monoclinic zirconia, substitutional As impurity at the Zr site (AsZr), charge 0, spin 1/2, about C1 symmetry, nucleus: Zr with 7 O at 2.04 to 2.27 Å, 3.68 Å from the atom with the most spin by HSE06 (remark: this charge is never the stable one) => ⁹¹Zr quadrupole coupling constant CQ 24.6 MHz, quadrupolar asymmetry parameter ηQ 0.54, atomic spin population (Voronoi partitioning) 0.008 electrons, Ns↑ − Ns↓ in the atom's PAW sphere 0.002 electrons, p-projected spin magnetization within the atom's PAW sphere 0.001 electrons, d-projected spin magnetization within the atom's PAW sphere 0.005 electrons
trisilylamine adsorbed on Ru(0001), with a quarter layer of O in hcp hollows (2×2), coverage 0.99 per nm², intact by r2SCAN+rVV10 (remark: at best metastable, as a reacted form is lower in r2SCAN+rVV10) => distortion energy of the surface on adsorption 0.10 eV, adsorbate distortion energy 0.44 eV, ΔE_int of the deformed adsorbate and slab -2.10 eV, nonlocal correlation contribution to the adsorption energy (dispersion) -0.68 eV
c-indium oxide, substitutional F impurity at the O site (FO) by HSE06 => nearest-neighbour F–In distance, charge state +1 2.23 angstrom, off-center displacement of F (charge state +1) 0.11 angstrom
the reaction Ni(iPr-dad)* → Ni(CH3CH(CH3)NCHCHNC(CH3)CH3)* + H* on Al/Ni-terminated NiAl(110), iPr-dad: 1,4-diisopropyl-1,4-diazabutadiene by harmonic transition-state theory on rev-vdW-DF2 (remark: this method missed its lab check on barriers) => log10 of the forward rate coefficient in s⁻¹ at 200 °C 5.0, log10 of the forward rate coefficient in s⁻¹ at 300 °C 6.2, log10 of the forward rate coefficient in s⁻¹ at 400 °C 7.0, log10 kb (s⁻¹ per site, unit coverages) at 300 °C 6.1